Relaxed structures from a DFT study of interstitial H near the interface of Al2SiO5 on GaN(0001)

They can include metastable forms and reference structures, such as a clean host or a free molecule. Learned potentials proposed many of the starting structures, and made any amorphous part.

A periodic cell (Al30Ga75H5N75O76Si15, net moment 1 μB), relaxed in r2SCAN:
276
Lattice="11.4785 0 0 -0.4415 11.47 0 0.5053 -0.5656 23.5528" pbc="T T T"
N 3.596 0.911 0.008
N 0.479 1.648 0.037
N 10.265 7.831 0.015
N 0.997 10.124 0.014
N 2.7 3.951 0.068
N 8.079 5.537 0.06
N 7.238 8.597 0.084
N 9.385 10.856 0.066
Ga 8.46 0.697 0.528
Ga 5.392 1.485 0.488
Ga 7.575 3.722 0.567
Ga 4.516 4.496 0.566
Ga 1.416 5.279 0.617
Ga 9.88 5.99 0.596
Ga 6.7 6.801 0.645
Ga 3.649 7.522 0.55
Ga 0.575 8.32 0.629
Ga 5.838 9.832 0.589
Ga 2.82 10.543 0.588
Ga 2.254 2.179 0.68
Ga 10.709 2.989 0.66
Ga 8.954 9.072 0.737
Ga -0.325 11.369 0.712
N 8.476 0.671 2.491
N 5.403 1.437 2.463
N 7.602 3.731 2.518
N 4.518 4.487 2.533
N 3.621 7.549 2.526
N 5.848 9.872 2.536
N 2.761 10.606 2.543
N 2.299 2.181 2.601
N 10.701 2.969 2.593
N 1.431 5.285 2.562
N 9.832 6.029 2.552
N 6.728 6.798 2.584
N 0.563 8.32 2.561
N 8.956 9.088 2.641
N -0.34 11.368 2.624
Ga 6.717 0.181 3.179
Ga 3.651 0.915 3.193
Ga 8.918 2.456 3.18
Ga 5.836 3.217 3.167
Ga 2.756 3.987 3.188
Ga 11.149 4.759 3.215
Ga 8.056 5.516 3.189
Ga 4.95 6.273 3.177
Ga 1.885 7.052 3.225
Ga 10.283 7.801 3.234
Ga 7.162 8.584 3.214
Ga 4.08 9.331 3.186
Ga 1.008 10.101 3.231
Ga 9.361 10.886 3.237
Ga 0.538 1.688 3.254
N 6.726 0.176 5.135
N 3.638 0.923 5.15
N 8.932 2.456 5.133
N 5.839 3.223 5.122
N 2.749 3.983 5.145
N 8.057 5.519 5.142
N 4.953 6.283 5.13
N 4.077 9.343 5.143
N 0.546 1.686 5.196
N 11.151 4.753 5.158
N 1.874 7.056 5.169
N 10.277 7.821 5.176
N 7.165 8.587 5.161
N 0.994 10.112 5.178
N 9.373 10.882 5.177
Ga 11.582 -0.098 5.837
Ga 8.49 0.682 5.799
Ga 5.397 1.447 5.781
Ga 2.319 2.202 5.81
Ga 10.695 2.97 5.79
Ga 7.605 3.73 5.767
Ga 4.515 4.502 5.771
Ga 1.44 5.266 5.794
Ga 9.826 6.031 5.783
Ga 6.715 6.794 5.771
Ga 3.648 7.561 5.796
Ga 0.563 8.335 5.83
Ga 8.933 9.092 5.802
Ga 5.835 9.861 5.794
Ga 2.76 10.612 5.821
N 5.386 1.457 7.731
N 10.703 2.974 7.743
N 7.607 3.731 7.723
N 4.507 4.509 7.723
N 1.442 5.275 7.744
N 9.838 6.039 7.727
N 6.709 6.797 7.722
N 3.649 7.563 7.743
N 5.832 9.867 7.749
N 11.572 -0.1 7.804
N 8.502 0.683 7.751
N 2.309 2.2 7.782
N 0.573 8.355 7.786
N 8.937 9.092 7.757
N 2.751 10.611 7.788
Ga 8.056 5.533 8.305
Ga 6.722 0.193 8.352
Ga 3.644 0.918 8.41
Ga 0.528 1.692 8.399
Ga 8.941 2.47 8.375
Ga 5.826 3.245 8.356
Ga 2.758 4.001 8.388
Ga 11.16 4.757 8.357
Ga 4.948 6.279 8.395
Ga 1.896 7.058 8.393
Ga 10.28 7.826 8.372
Ga 7.161 8.58 8.366
Ga 4.076 9.327 8.429
Ga 9.354 10.865 8.436
Ga 0.995 10.135 8.48
N 8.078 5.551 10.235
N 6.717 0.226 10.282
N 8.952 2.489 10.343
N 5.817 3.264 10.306
N 11.176 4.758 10.316
N 1.907 7.06 10.334
N 10.312 7.819 10.317
N 7.152 8.571 10.31
N 3.64 0.913 10.387
N 0.504 1.69 10.372
N 2.747 4.003 10.362
N 4.942 6.26 10.358
N 4.08 9.302 10.387
N 9.312 10.857 10.425
N 0.983 10.17 10.508
Ga 7.6 3.795 10.836
Ga 9.835 6.043 10.843
Ga 5.403 1.468 10.929
Ga 2.291 2.204 10.884
Ga 6.72 6.781 10.879
Ga 5.852 9.885 10.905
Ga 8.445 0.716 10.977
Ga 10.702 3.008 10.973
Ga 4.506 4.508 11.032
Ga 1.446 5.302 10.952
Ga 0.59 8.323 10.954
Ga 8.914 9.02 11.02
Ga 11.488 -0.065 11.067
Ga 3.655 7.528 11.113
Ga 2.821 10.592 11.115
H 9.008 8.671 12.513
O 6.03 10.327 12.627
O 7.563 3.846 12.689
O 9.798 5.699 12.7
O 6.841 6.423 12.673
O 5.446 1.822 12.795
O 2.233 2.107 12.755
O 0.967 8.186 12.784
O 11.074 0.389 12.937
O 8.341 1.098 12.86
O 11.104 3.178 12.893
O 4.166 4.178 12.913
O 1.209 5.477 12.864
O 3.598 7.106 12.905
O 3.303 10.433 12.894
Al 7.097 2.281 13.394
Al 0.614 1.797 13.511
Al 11.157 4.859 13.458
Al 8.19 5.435 13.482
Al 3.865 2.264 13.597
Al 2.166 6.699 13.779
Al 9.5 0.222 13.929
Si 6.456 10.086 14.12
O 8.147 10.119 14.076
Si 0.555 8.844 14.203
Al 6.347 7.051 14.27
Si 4.279 4.785 14.44
O 1.303 10.256 14.442
Si 2.854 10.821 14.37
O 10.503 8.867 14.539
O 3.462 0.915 14.648
O 8.126 7.024 14.623
O 5.966 8.656 14.669
O 8.768 4.465 14.844
Al 8.829 8.623 14.842
O 5.566 5.609 14.856
O 7.059 2.438 15.065
O 4.074 3.277 15.135
O 2.962 5.549 15.102
O 1.195 7.584 15.111
O 6.463 -0.272 15.181
O 0.771 1.734 15.192
O 11.215 5.279 15.248
O 9.713 0.763 15.534
O 3.517 10.29 15.843
Si 9.787 4.755 15.976
Al 0.144 6.763 16.419
Al 1.012 0.759 16.532
O 8.619 9.139 16.464
Al 5.528 -0.32 16.617
Si 6.615 2.448 16.556
Al 3.542 2.425 16.732
O 5.237 1.548 16.825
O 10.149 3.362 16.783
O 1.821 3.516 16.906
Al 2.816 5.073 16.95
O 9.68 6.081 16.935
O 0.726 10.525 16.886
Al 9.467 1.537 17.022
O 6.599 3.899 17.223
O 2.635 0.958 17.282
O 1.483 6.176 17.428
Al 2.622 10.63 17.4
O 7.701 1.563 17.47
O 11.151 8.093 17.462
Al 0.29 3.216 17.638
O 3.902 6.63 17.711
O 3.999 3.895 17.763
O 6.743 6.859 17.767
Si 8.137 9.785 17.79
O 6.534 10.079 17.796
O 11.325 1.38 17.86
Si 0.368 9.392 18.003
Al 8.434 6.582 18.169
O 2.006 9.052 18.24
O 4.195 10.811 18.2
O 9.334 -0.284 18.278
Si 5.33 6.914 18.542
Al 2.408 7.314 18.486
Al 5.55 4.067 18.601
O 8.554 8.425 18.817
O 11.339 4.07 19.084
Al 10.749 0.191 19.233
O 9.203 2.484 19.181
Al 5.415 10.083 19.226
O 11.151 10.163 19.207
Al 7.559 1.712 19.344
O 8.842 5.239 19.26
O 4.962 8.313 19.297
O 5.421 5.585 19.536
O 6.23 2.811 19.626
Si 9.789 3.993 19.587
H 9.114 8.547 19.609
O 7.044 0.093 19.956
O 2.034 6.926 20.085
O 10.686 0.885 20.902
O 5.326 10.033 21.085
O 10.121 3.679 21.204
O 9.374 7.487 21.192
O 1.744 -0.404 21.254
O 7.745 2.001 21.27
O 1.432 2.55 21.272
O 2.293 4.732 21.316
O 6.37 7.494 21.341
O 2.938 9.009 21.343
O 8.003 9.837 21.276
O 4.631 2.697 21.377
O 11.533 5.936 21.364
O 0.265 8.599 21.414
Si 6.28 2.946 21.484
O 6.764 4.484 21.476
Al 5.715 5.859 21.519
Si 2.499 6.345 21.504
O 4.101 6.659 21.467
Al 4.623 8.432 21.529
Si 6.734 10.809 21.468
Al 9.469 2.069 21.641
Al 0.439 4.214 21.55
Al 0.859 0.972 21.74
Al 3.049 3.209 21.778
Si 10.846 7.3 21.81
Al 7.895 8.157 21.793
Si 1.53 9.565 21.797
H 4.051 0.34 22.54
H 8.517 4.965 22.593
H 9.9 10.218 22.6
N 7.19 -0.349 23.233
N 2.313 6.515 23.332
N 6.336 2.674 23.374
N 9.475 1.907 23.484
N 11.69 4.15 23.485
N 5.485 5.702 23.512
N 4.635 8.721 23.483

A periodic cell (Al30Ga75H5N75O76Si15, net moment 1 μB), relaxed in r2SCAN:
276
Lattice="11.4785 0 0 -0.4415 11.47 0 0.5053 -0.5656 23.5528" pbc="T T T"
N 3.569 0.919 0.019
N 0.472 1.65 0.03
N 7.198 8.594 0.029
N 2.688 3.967 0.093
N 8.065 5.546 0.073
N 10.256 7.843 0.084
N 0.96 10.117 0.052
N 9.351 10.865 0.065
Ga 8.431 0.726 0.481
Ga 5.367 1.498 0.489
Ga 7.571 3.723 0.545
Ga 10.689 2.994 0.638
Ga 4.505 4.509 0.578
Ga 9.85 5.999 0.647
Ga 6.676 6.809 0.627
Ga 3.628 7.52 0.589
Ga 5.812 9.828 0.562
Ga 2.789 10.56 0.618
Ga 2.236 2.195 0.691
Ga 1.421 5.297 0.668
Ga 0.565 8.315 0.712
Ga 8.891 9.085 0.735
Ga -0.367 11.386 0.728
N 8.455 0.686 2.462
N 5.383 1.446 2.464
N 7.591 3.737 2.507
N 4.506 4.497 2.544
N 5.824 9.876 2.518
N 2.282 2.19 2.611
N 10.686 2.977 2.579
N 1.42 5.292 2.603
N 9.815 6.036 2.585
N 6.71 6.804 2.576
N 3.61 7.558 2.553
N 0.545 8.33 2.621
N 8.926 9.097 2.641
N 2.741 10.613 2.558
N -0.362 11.377 2.635
Ga 6.702 0.186 3.163
Ga 3.636 0.926 3.202
Ga 8.903 2.463 3.171
Ga 5.828 3.224 3.165
Ga 2.749 3.991 3.207
Ga 11.133 4.759 3.23
Ga 8.032 5.519 3.192
Ga 4.941 6.279 3.191
Ga 7.135 8.589 3.214
Ga 4.068 9.34 3.199
Ga 9.331 10.899 3.232
Ga 0.519 1.7 3.258
Ga 1.875 7.058 3.26
Ga 10.252 7.815 3.255
Ga 0.986 10.118 3.256
N 6.716 0.179 5.125
N 8.921 2.461 5.127
N 5.831 3.228 5.121
N 8.042 5.523 5.145
N 4.943 6.287 5.141
N 3.627 0.929 5.156
N 0.534 1.694 5.199
N 2.742 3.987 5.16
N 11.139 4.756 5.17
N 1.865 7.062 5.195
N 10.26 7.828 5.192
N 7.149 8.592 5.162
N 4.066 9.351 5.152
N 0.982 10.122 5.195
N 9.359 10.889 5.174
Ga 11.566 -0.089 5.841
Ga 8.476 0.689 5.797
Ga 5.39 1.452 5.779
Ga 2.308 2.206 5.817
Ga 10.681 2.974 5.797
Ga 7.595 3.733 5.77
Ga 4.51 4.505 5.78
Ga 1.429 5.268 5.805
Ga 9.812 6.034 5.789
Ga 6.706 6.798 5.779
Ga 3.641 7.567 5.809
Ga 0.549 8.342 5.841
Ga 8.917 9.1 5.807
Ga 5.825 9.868 5.797
Ga 2.751 10.62 5.831
N 8.495 0.688 7.749
N 5.383 1.461 7.728
N 10.695 2.976 7.747
N 7.602 3.734 7.724
N 4.504 4.511 7.732
N 9.83 6.04 7.731
N 6.706 6.799 7.728
N 11.564 -0.095 7.806
N 2.304 2.203 7.785
N 1.435 5.276 7.752
N 3.646 7.566 7.752
N 0.567 8.359 7.793
N 8.93 9.095 7.759
N 5.826 9.87 7.751
N 2.747 10.616 7.794
Ga 8.051 5.534 8.315
Ga 6.716 0.197 8.352
Ga 3.642 0.925 8.412
Ga 0.523 1.696 8.401
Ga 8.934 2.473 8.379
Ga 5.825 3.246 8.362
Ga 2.752 4.003 8.391
Ga 11.151 4.759 8.363
Ga 4.947 6.282 8.402
Ga 1.891 7.06 8.395
Ga 10.273 7.827 8.374
Ga 7.156 8.582 8.37
Ga 4.071 9.331 8.434
Ga 9.347 10.868 8.434
Ga 0.99 10.139 8.48
N 8.078 5.549 10.245
N 6.716 0.226 10.281
N 8.95 2.49 10.345
N 5.821 3.264 10.312
N 11.171 4.756 10.318
N 1.906 7.058 10.332
N 10.313 7.815 10.316
N 7.152 8.571 10.311
N 3.645 0.922 10.384
N 0.507 1.692 10.372
N 2.745 4.005 10.363
N 4.946 6.263 10.363
N 4.076 9.305 10.391
N 9.313 10.858 10.418
N 0.986 10.172 10.504
Ga 5.409 1.468 10.94
Ga 2.293 2.206 10.884
Ga 7.601 3.796 10.855
Ga 9.835 6.042 10.856
Ga 6.723 6.783 10.892
Ga 0.59 8.324 10.949
Ga 5.852 9.884 10.902
Ga 8.445 0.714 10.97
Ga 10.701 3.007 10.976
Ga 4.506 4.509 11.024
Ga 1.44 5.302 10.95
Ga 8.916 9.02 11.02
Ga 11.49 -0.065 11.056
Ga 3.652 7.528 11.111
Ga 2.822 10.603 11.111
H 9.032 8.666 12.504
O 6.034 10.315 12.621
O 7.576 3.842 12.71
O 9.803 5.685 12.711
O 6.86 6.434 12.686
O 8.356 1.087 12.848
O 5.468 1.818 12.811
O 2.249 2.093 12.756
O 0.984 8.19 12.772
O 11.093 0.375 12.919
O 11.11 3.166 12.893
O 4.18 4.17 12.898
O 1.201 5.471 12.858
O 3.596 7.103 12.899
O 3.336 10.528 12.885
Al 7.124 2.269 13.414
Al 0.623 1.785 13.505
Al 11.16 4.844 13.474
Al 8.199 5.443 13.502
Al 3.881 2.264 13.591
Al 2.162 6.689 13.767
Al 9.517 0.191 13.896
O 8.159 10.098 14.043
Si 6.473 10.078 14.111
Si 0.577 8.851 14.191
Al 6.374 7.066 14.289
Si 4.302 4.791 14.416
O 1.352 10.248 14.426
Si 2.888 10.847 14.376
O 10.524 8.899 14.518
O 8.148 7.057 14.634
O 3.474 0.947 14.697
O 5.957 8.663 14.677
O 5.579 5.619 14.843
O 8.739 4.505 14.894
Al 8.859 8.648 14.877
O 7.155 2.394 15.091
O 4.123 3.281 15.123
O 2.959 5.519 15.059
O 1.192 7.577 15.096
O 6.501 -0.269 15.166
O 0.783 1.726 15.182
O 11.21 5.255 15.257
O 9.749 0.733 15.491
O 3.565 10.296 15.83
Si 9.776 4.773 16.017
Al 0.133 6.766 16.419
Al 1.041 0.799 16.547
O 8.672 9.24 16.462
Al 5.631 -0.374 16.642
Si 6.682 2.436 16.574
Al 3.64 2.361 16.678
O 5.317 1.509 16.827
O 10.1 3.366 16.831
O 1.755 3.535 16.892
Al 2.805 5.01 16.889
O 0.773 10.551 16.854
Al 9.495 1.424 16.998
O 9.744 6.123 16.958
O 6.586 3.888 17.215
O 2.665 0.984 17.294
O 1.552 6.222 17.365
Al 2.663 10.673 17.365
O 7.78 1.605 17.537
O 4.004 6.554 17.536
O 11.207 8.12 17.465
Al 0.247 3.239 17.647
O 3.98 3.832 17.737
O 6.785 6.807 17.724
O 6.542 10.093 17.786
O 11.312 1.394 17.862
Si 8.169 9.696 17.872
Si 0.422 9.424 17.98
Al 8.493 6.744 18.231
O 2.077 9.08 18.2
O 4.211 10.815 18.195
O 9.352 -0.281 18.3
Al 2.617 7.396 18.255
Si 5.373 6.855 18.457
Al 5.529 4.027 18.585
O 8.492 8.438 18.859
O 11.348 4.162 19.079
Al 10.77 0.169 19.243
O 4.838 8.25 19.165
Al 5.402 10.023 19.192
O 11.307 10.236 19.206
O 8.861 5.306 19.258
Al 7.563 1.698 19.4
O 9.217 2.533 19.422
O 5.39 5.559 19.497
O 6.225 2.797 19.63
Si 9.803 4.087 19.626
H 1.355 6.099 19.553
O 2.061 6.713 19.808
O 6.981 0.072 19.989
O 10.761 0.898 20.896
O 5.212 9.96 21.046
O 1.888 -0.441 21.311
O 7.716 1.991 21.31
O 1.466 2.578 21.301
O 10.195 3.828 21.251
O 9.33 7.217 21.324
O 6.295 7.477 21.303
O 7.925 9.801 21.297
O 4.622 2.767 21.379
O 2.27 4.809 21.369
O 4.023 6.615 21.42
O 2.624 8.508 21.415
Al 9.49 2.141 21.53
Si 6.277 2.958 21.492
O 6.76 4.497 21.47
Al 5.652 5.83 21.484
O 0.367 6.164 21.458
O 11.505 8.748 21.469
Si 6.651 10.757 21.47
Al 0.488 4.264 21.639
Si 2.371 6.493 21.572
Al 4.584 8.348 21.567
Al 0.93 0.964 21.727
Al 7.878 8.098 21.69
Al 3.055 3.286 21.799
Si 10.799 7.346 21.901
Si 1.411 9.517 21.862
H 4.011 0.351 22.552
H 8.533 5.003 22.606
H 9.882 10.219 22.599
N 7.125 -0.358 23.223
N 9.473 1.931 23.414
N 6.316 2.688 23.384
N 2.314 6.526 23.432
N 11.688 4.189 23.527
N 5.453 5.713 23.499
N 4.578 8.725 23.47

A periodic cell (Al30Ga75H5N75O76Si15, charge -1), relaxed in r2SCAN:
276
Lattice="11.4785 0 0 -0.4415 11.47 0 0.5053 -0.5656 23.5528" pbc="T T T"
N 3.627 0.925 0.046
N 11.222 4.729 0.013
N 7.262 8.62 0.044
N 0.534 1.657 0.098
N 2.75 3.962 0.111
N 8.121 5.572 0.072
N 10.319 7.876 0.131
N 1.026 10.13 0.077
N 9.414 10.887 0.079
Ga 8.502 0.771 0.434
Ga 5.423 1.513 0.486
Ga 7.629 3.735 0.501
Ga 10.712 2.981 0.638
Ga 4.563 4.518 0.585
Ga 9.91 6.016 0.637
Ga 6.731 6.834 0.619
Ga 3.676 7.532 0.568
Ga 5.876 9.841 0.567
Ga 2.853 10.556 0.61
Ga 2.29 2.195 0.714
Ga 1.472 5.296 0.664
Ga 0.635 8.33 0.709
Ga 8.951 9.107 0.734
Ga -0.3 11.382 0.737
N 8.499 0.701 2.453
N 5.424 1.452 2.478
N 7.631 3.747 2.499
N 5.872 9.886 2.538
N 2.326 2.195 2.639
N 10.718 2.977 2.597
N 4.542 4.503 2.565
N 1.459 5.292 2.612
N 9.854 6.044 2.591
N 6.753 6.816 2.585
N 3.648 7.564 2.566
N 0.592 8.336 2.634
N 2.784 10.621 2.574
N 8.967 9.111 2.653
N -0.32 11.379 2.656
Ga 6.748 0.197 3.155
Ga 3.678 0.928 3.205
Ga 8.934 2.473 3.162
Ga 5.87 3.233 3.153
Ga 2.787 3.997 3.209
Ga 11.169 4.762 3.219
Ga 8.069 5.525 3.179
Ga 4.979 6.29 3.179
Ga 10.294 7.825 3.243
Ga 7.178 8.598 3.209
Ga 4.108 9.344 3.189
Ga 9.367 10.912 3.222
Ga 0.556 1.704 3.255
Ga 1.915 7.061 3.256
Ga 1.031 10.121 3.256
N 6.739 0.185 5.127
N 8.941 2.466 5.127
N 5.853 3.231 5.121
N 8.063 5.526 5.143
N 4.966 6.291 5.142
N 3.651 0.93 5.166
N 0.557 1.696 5.204
N 2.763 3.989 5.169
N 11.161 4.759 5.168
N 1.887 7.062 5.2
N 10.283 7.832 5.191
N 7.172 8.595 5.164
N 4.089 9.353 5.155
N 1.007 10.124 5.203
N 9.38 10.895 5.173
Ga 11.588 -0.088 5.834
Ga 8.497 0.694 5.79
Ga 5.411 1.457 5.776
Ga 2.33 2.208 5.818
Ga 10.702 2.977 5.787
Ga 7.614 3.737 5.762
Ga 4.53 4.509 5.773
Ga 1.449 5.27 5.804
Ga 9.833 6.036 5.777
Ga 6.725 6.802 5.772
Ga 3.662 7.568 5.805
Ga 0.571 8.343 5.837
Ga 8.938 9.104 5.796
Ga 5.847 9.871 5.79
Ga 2.774 10.62 5.831
N 8.502 0.687 7.739
N 5.386 1.46 7.726
N 10.703 2.975 7.738
N 7.605 3.73 7.717
N 4.507 4.51 7.726
N 9.836 6.036 7.721
N 6.707 6.799 7.725
N 5.832 9.869 7.745
N 11.573 -0.099 7.8
N 2.313 2.201 7.79
N 1.442 5.273 7.752
N 3.647 7.564 7.75
N 0.572 8.356 7.79
N 8.933 9.094 7.751
N 2.754 10.612 7.795
Ga 6.721 0.196 8.342
Ga 8.055 5.531 8.303
Ga 3.646 0.918 8.419
Ga 0.527 1.694 8.397
Ga 8.941 2.472 8.37
Ga 5.824 3.247 8.36
Ga 2.758 4.003 8.4
Ga 11.158 4.757 8.36
Ga 4.942 6.279 8.403
Ga 1.892 7.057 8.402
Ga 10.276 7.822 8.364
Ga 7.158 8.582 8.367
Ga 4.076 9.325 8.435
Ga 9.352 10.867 8.423
Ga 0.995 10.135 8.481
N 8.065 5.542 10.227
N 6.708 0.226 10.26
N 8.945 2.486 10.327
N 5.803 3.262 10.304
N 11.164 4.75 10.309
N 1.883 7.054 10.335
N 10.295 7.807 10.299
N 7.139 8.568 10.312
N 3.632 0.903 10.391
N 0.497 1.687 10.358
N 2.735 4.002 10.368
N 4.918 6.257 10.358
N 4.069 9.293 10.386
N 9.303 10.854 10.398
N 0.974 10.164 10.495
Ga 7.589 3.785 10.839
Ga 9.822 6.032 10.847
Ga 5.398 1.462 10.936
Ga 2.281 2.2 10.891
Ga 6.702 6.771 10.873
Ga 5.838 9.887 10.908
Ga 8.434 0.711 10.959
Ga 10.692 3.001 10.977
Ga 1.426 5.297 10.975
Ga 0.565 8.318 10.958
Ga 8.908 9.017 11.006
Ga 11.479 -0.071 11.05
Ga 4.494 4.505 11.06
Ga 3.624 7.521 11.13
Ga 2.811 10.577 11.134
H 9.048 8.69 12.492
O 6.765 6.35 12.645
O 5.987 10.408 12.604
O 2.211 2.081 12.747
O 7.554 3.807 12.681
O 9.763 5.659 12.685
O 8.335 1.075 12.823
O 5.435 1.814 12.787
O 0.864 8.171 12.775
O 11.061 0.357 12.894
O 11.079 3.147 12.878
O 4.128 4.153 12.918
O 1.155 5.449 12.869
O 3.51 7.074 12.902
O 3.277 10.334 12.897
Al 7.093 2.248 13.405
Al 0.59 1.763 13.508
Al 11.107 4.823 13.49
Al 8.149 5.417 13.475
Al 3.847 2.218 13.61
Al 2.108 6.646 13.827
Al 9.473 0.156 13.882
O 8.085 10.074 14.027
Si 6.394 10.07 14.094
Al 6.294 7.015 14.247
Si 0.489 8.824 14.208
O 1.279 10.212 14.428
Si 2.841 10.748 14.383
Si 4.234 4.742 14.46
O 8.076 7.014 14.537
O 5.861 8.623 14.536
O 10.436 8.912 14.541
O 3.459 0.844 14.602
O 5.518 5.58 14.842
Al 8.771 8.598 14.83
O 8.684 4.482 14.853
O 7.058 2.354 15.071
O 4.045 3.229 15.137
O 2.914 5.511 15.109
O 1.09 7.544 15.105
O 6.411 -0.326 15.186
O 0.768 1.698 15.175
O 11.148 5.229 15.253
O 9.687 0.709 15.458
O 3.487 10.235 15.862
Si 9.707 4.727 16.001
O 8.418 8.982 16.433
Al 1.002 0.747 16.542
Al 11.483 6.777 16.48
Si 6.621 2.417 16.57
Al 5.545 -0.377 16.679
O 10.035 3.314 16.747
O 5.242 1.512 16.847
Al 3.532 2.422 16.778
O 1.785 3.486 16.898
O 9.645 6.118 16.906
O 0.711 10.512 16.866
Al 9.444 1.277 17.035
Al 2.73 5.055 16.992
O 6.541 3.892 17.157
O 2.631 0.945 17.269
O 1.399 6.192 17.412
Al 2.583 10.61 17.413
O 7.727 1.603 17.52
Al 11.659 3.165 17.527
O 11.086 8.163 17.5
O 6.587 6.798 17.65
O 3.808 6.63 17.703
O 11.28 1.358 17.775
O 3.972 3.899 17.781
Si 8.065 9.632 17.821
O 6.457 10.119 17.782
O 9.349 -0.418 18.089
Al 8.304 6.74 18.138
Si 0.284 9.474 18.063
O 4.138 10.791 18.238
O 1.931 9.08 18.298
Si 5.243 6.902 18.516
Al 2.32 7.337 18.461
Al 5.567 4.084 18.578
O 11.328 4.11 18.901
O 8.335 8.399 18.866
O 8.653 5.266 19.142
Al 5.378 10.061 19.244
O 11.149 10.348 19.237
Al 10.539 0.301 19.317
O 4.923 8.293 19.312
Al 7.587 1.658 19.393
O 9.356 1.747 19.476
O 5.365 5.589 19.54
O 6.28 2.84 19.608
Si 10.142 4.916 19.648
H 10.765 6.226 19.751
O 6.993 0.078 20.008
O 2.058 6.9 20.055
O 10.835 0.831 21.081
O 10.252 3.933 21.093
O 5.316 9.993 21.12
O 1.929 -0.374 21.347
O 7.744 2.075 21.304
Al 9.559 2.173 21.321
O 8.026 9.848 21.325
O 1.495 2.562 21.362
O 4.676 2.656 21.391
O 2.357 4.724 21.368
O 9.431 7.273 21.395
O 6.364 7.488 21.36
O 2.913 8.909 21.418
Si 6.314 2.971 21.464
O 6.733 4.52 21.502
Al 5.67 5.872 21.498
Si 2.396 6.366 21.537
O 4.052 6.647 21.53
Al 4.622 8.392 21.544
O 0.226 8.696 21.478
Si 6.729 10.777 21.485
Al 0.544 4.215 21.677
O 0.449 6.081 21.678
Al 7.95 8.13 21.679
Al 0.952 0.96 21.787
Al 3.119 3.214 21.811
Si 10.926 7.347 21.937
Si 1.558 9.582 21.854
H 4.058 0.351 22.579
H 8.592 5.027 22.604
H 9.96 10.252 22.613
N 7.202 -0.334 23.248
N 9.519 1.976 23.356
N 6.362 2.702 23.41
N 2.37 6.522 23.447
N 5.511 5.721 23.549
N 4.658 8.734 23.52
